DFT results

Tl2GeAs2S6 (#147) / r2SCAN+rVV10 / As 4s electron count per atom (filled states) 1.7 / As 4s-band center vs. VBM (occupied states) -10.67 eV / As 4p electron count per atom (filled states) 2.8 / S 3p electron count per atom (filled states) 4.5 / S 3p-band center vs. VBM (occupied states) -2.52 eV
PrPS (#62) / DFT-r2SCAN / 11 component of the elastic stiffness tensor in Voigt notation 161 GPa / 12 component of the elastic stiffness tensor in Voigt notation 20.6 GPa / 13 component of the elastic stiffness tensor in Voigt notation 47.4 GPa / 22 component of the elastic stiffness tensor in Voigt notation 187 GPa / 23 component of the elastic stiffness tensor in Voigt notation 39.6 GPa / 33 component of the elastic stiffness tensor in Voigt notation 139 GPa
Ta5NbMo6 (#71) / DFT-r2SCAN / bare Drude plasma energy 7.72 eV / smallest eigenvalue of the unscreened plasma frequency tensor 7.45 eV / energy of the lowest-lying plasmon 11.27 eV / Q_LSP (−ε′/ε″) at 633 nm 0.18 / solar absorptance at zero transmittance 33 % / light transmittance τv of a 10 nm layer 25 %
Sr3Ir4Ga2 (#12) / DFT-r2SCAN / Drude plasma frequency 2.24 eV / root-mean-square Fermi velocity 3.51 ×10⁵ m/s / ρ0λ product 39.2 ×10⁻¹⁶ Ω m² / plasma frequency along the direction where it is lowest 1.30 eV / largest principal value of ωp 2.78 eV / ρλ product along the best axis 26.1 ×10⁻¹⁶ Ω m²
Fe (Fd-3m) / DFT-r2SCAN / net spin moment 2.71 μ_B/atom [experiment: Fe (Im-3m): saturation moment per atom = 2.22 μB (from saturation magnetisation)]
MoNiPt6 (#123) / DFT-r2SCAN / mean atomic volume 14.8 A^3/atom
C6H13NO4 (#13) / r2SCAN+rVV10 / electron effective mass m* 7.70 m_0
ScFe4Al (#216) / DFT-r2SCAN / slope of ln(magnetic moment) vs. ln(volume) 1.28 / bulk modulus (K) 103 GPa
La2Ru2Ga (#15) / DFT-r2SCAN / small-sphere absorption in water over the 400–700 nm range 12 μm²/μm³ / small-sphere absorption in water over the 700–1350 nm range 3.9 μm²/μm³
RbBa2BiO (#123) / r2SCAN+rVV10 shifted to the HSE06 gap / long-wavelength refractive index 2.91 / ion-clamped dielectric constant 8.48 / index of refraction n for 589 nm light 3.24 / static electronic birefringence 0.509 / birefringence at 589 nm 0.138 / E_onset (direct absorption, α = 1/μm) 0.77 eV
Ca6Au5 (#71) / DFT-r2SCAN / avg. Bader vol. (Ca) 15.1 Å³ / avg. Bader vol. (Au) 38.0 Å³
La3NiGaS7 (#173) / DFT-r2SCAN / absolute value of the nuclear quadrupole coupling constant of nickel 4.64 MHz / Ni NQR frequency ν_NQR (highest line) 2.32 MHz / principal component of the electric field gradient at the gallium site -0.70 ×10²¹ V/m² / EFG asymmetry parameter η at the Ga site 0.00 / absolute value of the nuclear quadrupole coupling constant of gallium 2.90 MHz / Ga NQR frequency ν_NQR (highest line) 1.45 MHz